First-principles data

* wurtzite Al0.67Sc0.33N(0001) capacitor with short-circuited Pt(111) electrodes, single-domain ordered alloy film of 16 cation planes, less abundant cation in zigzag chains, atomically sharp contacts to fcc platinum strained to the film, first plane at the interface P points away from: r2SCAN+rVV10 (remark: not checked against measurements) local density of states at the Fermi energy in cation plane 1 0.022 per eV per cation, local density of states at the Fermi energy in cation plane 2 0.0027 per eV per cation, local density of states at the Fermi energy in cation plane 3 0.00033 per eV per cation, local density of states at the Fermi energy in cation plane 4 5.2e-05 per eV per cation, local density of states at the Fermi energy in cation plane 5 6.8e-06 per eV per cation, local density of states at the Fermi energy in cation plane 6 1.2e-06 per eV per cation
* Ru/o-Hf0.5Zr0.5O2/Ru stack in short circuit ((111)-oriented Pca2_1 film, (0001)-oriented metal), 6 cation planes thick, ordered alloy, hcp Ru strained to fit the film, abrupt single-domain model, polarization counted from cubic fluorite, with 1/2 O removed and 1/2 F added for each outermost cation at its top interface, polarized toward the top interface, planes counted from the interface that the polarization points away from: r2SCAN+rVV10 (remark: not checked against measurements) local density of states at the Fermi energy in cation plane 1 0.099 per eV per cation, local density of states at the Fermi energy in cation plane 2 0.0058 per eV per cation, local density of states at the Fermi energy in cation plane 3 0.00029 per eV per cation, local density of states at the Fermi energy in cation plane 4 0.00032 per eV per cation, local density of states at the Fermi energy in cation plane 5 0.0076 per eV per cation, local density of states at the Fermi energy in cation plane 6 0.18 per eV per cation
* a shorted capacitor of polar (Pca21) Hf0.5Zr0.5O2 (001) between RhAl(110) electrodes, 8 cation planes thick, ordered alloy, CsCl-type RhAl strained to fit the film, abrupt single-domain model, polarization counted from cubic fluorite, polarized from bottom to top, with one O moved from the film's outermost layer into the electrode at the bottom interface, one per 79 Å², neutral cell, planes counted from the interface that the polarization points away from: r2SCAN+rVV10 (remark: not checked against measurements; an electrode reconstructed) local density of states at the Fermi energy in cation plane 1 0.037 per eV per cation, local density of states at the Fermi energy in cation plane 2 0.0015 per eV per cation, local density of states at the Fermi energy in cation plane 3 0.00014 per eV per cation, local density of states at the Fermi energy in cation plane 4 1.3e-05 per eV per cation, local density of states at the Fermi energy in cation plane 5 3e-05 per eV per cation, local density of states at the Fermi energy in cation plane 6 0.00035 per eV per cation
* tetragonal (P4mm) BaTiO3(001) sandwiched between short-circuited Cr(001) electrodes, 16 cation planes thick, ending in TiO2 below and BaO above, bcc Cr strained to fit the film, single domain, polarized away from the top interface, reached by spontaneous reversal from the opposite polarity, planes counted from the interface that the polarization points away from: r2SCAN+rVV10 (remark: not checked against measurements) local density of states at the Fermi energy in cation plane 1 0.038 per eV per cation, local density of states at the Fermi energy in cation plane 2 0.42 per eV per cation, local density of states at the Fermi energy in cation plane 3 0.0056 per eV per cation, local density of states at the Fermi energy in cation plane 4 0.53 per eV per cation, local density of states at the Fermi energy in cation plane 5 0.0055 per eV per cation, local density of states at the Fermi energy in cation plane 6 0.36 per eV per cation